Computed values

Q: What does HSE06 + transition-state theory with a kT/h prefactor give for a Ge dangling-bond centre with two Ge and one Si neighbours near the interface of SiO2 and relaxed Si0.25Ge0.75(001) (0.5 Å into the Si0.25Ge0.75 from interface 2, total charge 0, reaction: Ge• + HCl → Ge-Cl + H) (remark: one path at one site in one model; the released atom ends up bonded, not free; an end point may not be fully relaxed; more than one step, with one saddle converged; not checked against measurements)?
A: The zero-point-corrected log10 of the reverse reaction rate in s⁻¹ at 125 °C is 0.2 and the zero-point-corrected log10 of the reverse reaction rate in s⁻¹ at 400 °C is 5.6.

Task: estimate the LC-ωPBE + transition-state theory with a kT/h prefactor result for a Si dangling bond backed by two Si and one Ge near the SiO2/Si0.75Ge0.25(110) interface, with the Si0.75Ge0.25 strained to Si (0.8 Å into the Si0.75Ge0.25 from interface 2, total charge 0, reaction: Si• + H2O → Si-OH + H) (remark: one path at one site in one model; the bonds that change differ from those named; the released atom ends up bonded, not free; an end point may not be fully relaxed; not checked against measurements).
Answer: zero-point-corrected log10 of the reverse reaction rate in s⁻¹ at 125 °C 7.9 and zero-point-corrected log10 of the reverse reaction rate in s⁻¹ at 400 °C 10.2

Task: estimate the r2SCAN + transition-state theory with a kT/h prefactor result for a Ge dangling bond with mixed back-bonding (two Si, one Ge) near SiO2-covered relaxed Si0.5Ge0.5(001) (0.9 Å into the Si0.5Ge0.5 from interface 1, total charge 0, reaction: Ge-H → H in one of that atom's back bonds) (remark: one path at one site in one model; the products have a lower arrangement; the same calculation in HSE06 missed its lab check).
Answer: zero-point-corrected log10 of the reverse reaction rate in s⁻¹ at 125 °C 10.6 and zero-point-corrected log10 of the reverse reaction rate in s⁻¹ at 400 °C 11.8

Task: estimate the HSE06 + transition-state theory with a kT/h prefactor result for the C_2O≡Si• center near the SiO2/3C-SiC(001) interface (0.8 Å into the 3C-SiC from interface 1, total charge 0, reaction: Si• + H2O → Si-OH + H) (remark: one path at one site in one model; the bonds that change differ from those named; a higher saddle may be missing; the products have a lower arrangement; not checked against measurements).
Answer: zero-point-corrected log10 of the reverse reaction rate in s⁻¹ at 125 °C 4.2 and zero-point-corrected log10 of the reverse reaction rate in s⁻¹ at 400 °C 8.0

Q: What does RPBE + transition-state theory with a kT/h prefactor give for an As dangling bond (backed by two Ga and one In) near the interface of Al2O3 on In0.5Ga0.5As(110) (1.1 Å into the In0.5Ga0.5As from interface 2, the lower (110) face of In0.5Ga0.5As against Al2O3, total charge 0, reaction: As-H → bare As + H in a nearby bond) (remark: one path at one site in one model; the products have a lower arrangement; not checked against measurements)?
A: The zero-point-corrected log10 of the reverse reaction rate in s⁻¹ at 125 °C is 10.5 and the zero-point-corrected log10 of the reverse reaction rate in s⁻¹ at 400 °C is 11.7.